Calculated properties

At the DFT-r2SCAN level, F8K2Np in I4/mmm, no. 139 shows a sizes of spin moments (with spin-orbit coupling, Np) of 0.84 μB and a net spin moment (with spin-orbit coupling) of 0.90 μB per formula unit.

According to DFT-r2SCAN, MnSbSe in P21/c, no. 14 has a sizes of spin moments (with spin-orbit coupling, Mn) of 4.03 μB and a net spin moment (with spin-orbit coupling) of 4.00 μB per formula unit.

At the r2SCAN+U level, NaO6Pb2Pu in R3, no. 146 shows a sizes of spin moments (with spin-orbit coupling, Pu) of 1.15 μB and a net spin moment (with spin-orbit coupling) of 0.96 μB per formula unit.

At the r2SCAN+U+rVV10 level, TlCaCo2Br8 in P-1 shows a sizes of spin moments (with spin-orbit coupling, Co) of 2.62 μB.

At the DFT-r2SCAN level, SbTiV2 in P42/mmc, no. 131 shows a sizes of spin moments (with spin-orbit coupling, V) of 1.34 μB.

According to DFT-r2SCAN, WFe14Al in P4/mmm has a sizes of spin moments (with spin-orbit coupling, W) of 0.72 μB and a net spin moment (with spin-orbit coupling) of 33.89 μB per formula unit.

At the r2SCAN+rVV10 level, Bi2Na3Se6U in C2/m, no. 12 shows a sizes of spin moments (with spin-orbit coupling, U) of 2.48 μB.

At the r2SCAN+rVV10 level, CaEuTe2 in R-3m, no. 166 shows a sizes of spin moments (with spin-orbit coupling, Eu) of 6.87 μB and a net spin moment (with spin-orbit coupling) of 6.98 μB per formula unit.

According to r2SCAN+rVV10, Ca3EuOSb2 in I4mm, no. 107 has a sizes of spin moments (with spin-orbit coupling, Eu) of 6.79 μB and a net spin moment (with spin-orbit coupling) of 6.97 μB per formula unit.

According to DFT-r2SCAN, CuFeCrTe4 in P4122 has a sizes of spin moments (with spin-orbit coupling, Fe) of 2.69 μB, a sizes of spin moments (with spin-orbit coupling, Cr) of 3.09 μB and a net spin moment (with spin-orbit coupling) of 4.10 μB per formula unit.

According to r2SCAN+U, Tl2AgCo3F12 in R-3m has a sizes of spin moments (with spin-orbit coupling, Co) of 3.08 μB and a net spin moment (with spin-orbit coupling) of 4.00 μB per formula unit.

According to r2SCAN+U, CdCoO8Pu2 in Cmmm, no. 65 has a sizes of spin moments (with spin-orbit coupling, Co) of 2.58 μB and a sizes of spin moments (with spin-orbit coupling, Pu) of 1.81 μB.

At the DFT-r2SCAN level, Ni6PdPt3 in P21/m, no. 11 shows a sizes of spin moments (with spin-orbit coupling, Pd) of 0.29 μB, a sizes of spin moments (with spin-orbit coupling, Pt) of 0.37 μB and a net spin moment (with spin-orbit coupling) of 6.55 μB per formula unit.

At the r2SCAN+rVV10 level, As4La2PuSr in P2/m, no. 10 shows a sizes of spin moments (with spin-orbit coupling, Pu) of 4.30 μB.

At the DFT-r2SCAN level, CrCoIr2 in Cmcm shows a sizes of spin moments (with spin-orbit coupling, Cr) of 2.51 μB, a sizes of spin moments (with spin-orbit coupling, Co) of 1.98 μB, a sizes of spin moments (with spin-orbit coupling, Ir) of 0.53 μB and a net spin moment (with spin-orbit coupling) of 0.32 μB per formula unit.

At the DFT-r2SCAN level, CCoMn2Sn in C2/m, no. 12 shows a sizes of spin moments (with spin-orbit coupling, Mn) of 2.90 μB and a sizes of spin moments (with spin-orbit coupling, Co) of 1.38 μB.

According to r2SCAN+U, Fr3MoF7 in P4/mbm has a sizes of spin moments (with spin-orbit coupling, Mo) of 1.09 μB and a net spin moment (with spin-orbit coupling) of 2.00 μB per formula unit.

At the DFT-r2SCAN level, CeLiNp2Se4 in P2/m, no. 10 shows a sizes of spin moments (with spin-orbit coupling, Ce) of 1.09 μB and a net spin moment (with spin-orbit coupling) of 9.44 μB per formula unit.

At the DFT-r2SCAN level, F8NpPu2 in C2/m, no. 12 shows a sizes of spin moments (with spin-orbit coupling, Np) of 3.40 μB, a sizes of spin moments (with spin-orbit coupling, Pu) of 4.69 μB and a net spin moment (with spin-orbit coupling) of 14.61 μB per formula unit.

According to DFT-r2SCAN, Eu4CmS5 in I4/mmm, no. 139 has a sizes of spin moments (with spin-orbit coupling, Eu) of 6.73 μB, a sizes of spin moments (with spin-orbit coupling, Cm) of 6.51 μB and a net spin moment (with spin-orbit coupling) of 21.01 μB per formula unit.

According to r2SCAN+U+rVV10, Br3ClMnTl2 in Immm, no. 71 has a sizes of spin moments (with spin-orbit coupling, Mn) of 4.40 μB.

At the r2SCAN+U level, PbCdMnF6 in P-31c shows a sizes of spin moments (with spin-orbit coupling, Mn) of 4.27 μB and a net spin moment (with spin-orbit coupling) of 5.00 μB per formula unit.

According to r2SCAN+rVV10, Pu3S8TiTl4 in R-3m, no. 166 has a sizes of spin moments (with spin-orbit coupling, Pu) of 4.50 μB, a sizes of spin moments (with spin-orbit coupling, Ti) of 0.84 μB and a net spin moment (with spin-orbit coupling) of 15.52 μB per formula unit.

According to r2SCAN+rVV10, AcHfS6U in P-31c, no. 163 has a sizes of spin moments (with spin-orbit coupling, U) of 1.08 μB.